1. KSb4F13 (space group I-4, #82): r2SCAN elastic constant C11 35.6 GPa, elastic constant C12 11.0 GPa, elastic constant C13 16.1 GPa, elastic constant C33 49.6 GPa, elastic constant C44 10.9 GPa, elastic constant C66 10.7 GPa
2. Ta2PtSe6 (space group C2/m): r2SCAN+rVV10 Pt 5d partial density of states at the Fermi level per eV per Pt atom 0.10, Ta 5d partial density of states at the Fermi level per eV per Ta atom 0.84, Se 4p partial density of states at the Fermi level per eV per Se atom 0.14
3. Tb2OsB6 (space group Pbam): r2SCAN modulus of rigidity (G) 197 GPa, tensile modulus 453 GPa, Poisson ratio 0.15, crystal density 9.79 g/cm^3, bulk modulus 216 GPa, universal elastic anisotropy index 0.05
4. AgY5 (space group C2/m, #12): r2SCAN formation energy -0.1 eV per atom
5. SnAlPt2Ba (space group P21/m, #11): r2SCAN R at λ = 450 nm 43 %, R at λ = 550 nm 57 %, R at λ = 633 nm 60 %, R at λ = 650 nm 61 %
6. Pd4Sc3Ge4 (space group Immm, #71): r2SCAN cell volume per atom 17 Å3/atom
7. Zr4AlN3 (space group P63/mmc, #194): HSE06 theoretical Eg 0.0 eV
8. C17H14Cl2O4 (space group P-1, #2): r2SCAN+rVV10 energy separation between the two highest valence bands 0.00 eV